| compound | space group | case | method | net atomic charge of Mg from Bader analysis, defect charge state +2 [e] | net atomic charge of Mg from Bader analysis, defect charge state 0 [e] |
|---|---|---|---|---|---|
| stibnite Sb2S3 | Pnma | interstitial Mg | r2SCAN+rVV10 | 1.67 | 1.64 |